First-principles data

Zn24S23 (Pm), (100) surface by LDA -> γ_surf 0.65 J/m²